[r2SCAN] amorphous InGaZnO4 (cooled at 270 K/ps), Ga atom (bonded to 4 O; 3.73 Å from the defect) at interstitial H (charge -1; as a hydroxyl; nearest metals Ga at 2.4 Å, In at 2.5 Å, Zn at 2.5 Å, In at 2.8 Å and In at 2.8 Å) (remark: not checked against measurements; a learned potential made the glass; metals trap two of the electrons, and in HSE06 such forms are almost never as stable as charge +1; includes a lasting rearrangement of the glass; without the cell's charged background, about 0.2 eV higher per unit of positive charge; with the core hole its sign may differ): Ga 1s binding energy shift in the initial-state approximation, relative to the Ga mean in the pristine film = -0.49 eV, initial-state Ga 1s core-level binding energy shift relative to the same atom in the defect-free structure = -0.06 eV
[r²SCAN+rVV10] Si(100)-2×1 surface saturated with H–Si–Si–NH₂ dimers, all oriented the same way within a row, surface N atom (bonded to 2 H and Si, and to Mo of the adsorbate; 0.1 Å below the adsorbate-free surface's top heavy atom; N-Si 1.77 Å, N-adsorbate Mo 2.59 Å) beside intact adsorbed MoO2Cl2, coverage 0.85 per nm² (remark: at best metastable, as a reacted form is lower): internuclear distance of the nitrogen-hydrogen bond = 1.02 Å
[r²SCAN on r²SCAN+rVV10 geometries] (0001) face of beta-Si₃N₄ bearing 6.0 NH₂ and 6.0 NH species per square nanometre, surface Si atom (bonded to 3 N, and to F of the adsorbate; 1.5 Å below the adsorbate-free surface's top heavy atom) beside reacted MoF6 (split into F5H2MoN (with NH2 from the slab, with no bond to the surface) and F (on Si)), coverage 0.67 per nm² (remark: other products may be lower): Bader atomic charge q(Si) in the electronic ground state = 3.13 e, Bader atomic charge q(Si) in the core-hole final state, hole charge counted = 3.21 e
[r²SCAN+rVV10] α-cristobalite SiO2(101) with 4.9 single silanols per nm², surface O atom (bonded to Si, and to Mg of the adsorbate; accepting an H bond from N; level with the adsorbate-free surface's top heavy atom; one of 2 alike) beside reacted bis(N,N'-diisopropylacetamidinato)magnesium (turned into C16H36MgN4 (with H2 from the slab, on O)), coverage 0.61 per nm² (remark: other products may be lower): internuclear distance of the oxygen-silicon bond = 1.58 Å, O–Mg bond length to the adsorbate = 1.91 Å, hydrogen-bond distance to the H of the donor N–H group = 1.63 Å
[PBE0-D3(BJ)] the gas-phase reaction WI6 + H2O → WI5(OH) + HI (remark: not checked against measurements): reaction enthalpy at 298 K = 2.8 kJ/mol, reaction entropy ΔSr (298 K, 1 bar) = 20 J/(mol K)
[RPBE//rev-vdW-DF2] Ru(CH₂CHCHCH₂)(CO)₂(ads) → Ru(CH₂CHCHCH₂)(CO)(ads) + CO(ads) on Ru(0001) (remark: this method puts whole depositions too far uphill): reaction energy with each species adsorbed separately = -0.29 eV
[PBEsol ΔSCF on r²SCAN+rVV10 geometries] adsorbate-free Rh(111), Cl atom (bonded to Ti, and to Rh of the surface; one of 2 alike) of intact adsorbed TiCl4, coverage 1.01 per nm² (remark: its lab check passed, but had no case like this): chlorine 2p3/2 electron binding energy below the Fermi level after calibration against a single experimental peak = 198.41 eV
[rev-vdW-DF2//r²SCAN+rVV10] Mo(110) at a terrace loading of 3.6 Cl/nm², etch step *MoCl2 + *Cl → MoCl3(g) (the Mo is an adatom, and takes Cl from the terrace), 1.12 nm² cell (remark: not checked against measurements; a higher saddle may lie on the way; other bonds change too; the open-shell product is less sure): max_(i<j) (Ej − Ei) along the reaction path, including desorption = 6.10 eV
[r2SCAN] HfO₂ in space group Pca2₁ (No. 29), (001) film at -1% biaxial strain, uniform polarization reversal with oxygen crossing the cation planes, through Pbcm (remark: not checked against measurements): barrier height for polarization switching = 180.6 meV per formula unit, ½ΔP on switching, c-axis component = 68.4 μC cm⁻²
[ωB97M-V//ωB97X-D3(BJ)] removal of one oxygen atom from an isolated As(O)H₂ molecule to leave AsH₂ (remark: not checked against measurements): BDE at 0 K = 3.26 eV
[r²SCAN on HSE06 geometries] 4H-SiC [P63mc], vacancy of Si next to interstitial O, 4H polytype, charge -1, spin 1/2, on the hexagonal site of Si, about Cs symmetry, nucleus: Si with 4 C at 1.82 to 1.89 Å, 1.82 Å from the atom with the most spin, mean of 2 alike (remark: the isotropic part lacks core polarization): isotropic ²⁹Si hyperfine parameter A_iso = 31.7 MHz, axial component b of the ²⁹Si hyperfine tensor (A∥ = a + 2b) = 0.69 MHz
[r²SCAN+rVV10] a free-standing (011) film of 8 cation layers cut from polar orthorhombic (Pca21) Hf0.5Zr0.5O2, polar axis c, Hf and Zr in alternate planes, with 2 H2O taken up on each face per 37 Å² cell (remark: not checked against measurements; it may have no barrier to the lower form; only metastable): polar displacement at the film centre normalised to bulk, projected on the bulk polarisation direction = 65 %, magnitude of the in-plane relative cation–anion displacement in the middle of the slab = 0.196 Å, mid-slab polar offset of cations from anions in the direction of the positive surface = 0.069 Å
[HSE06 ΔSCF on r²SCAN+rVV10 geometries] a-Al₂O₃ (7.2 OH/nm²), surface O atom (bonded to 3 Al; accepting an H bond from O; 3.0 Å below the adsorbate-free surface's top heavy atom) beside intact adsorbed BF3, coverage 0.90 per nm² (remark: its lab check passed, but had no case like this; one small patch, and a learned potential made the glass; the surface is metastable, as it has a lower form; a bond of the surface opens): EB(O 1s) (adsorbate-free surface E_vac = 0, calibrated to one experimental line) = 535.96 eV, ΔEB(O 1s) relative to the substrate line = -0.03 eV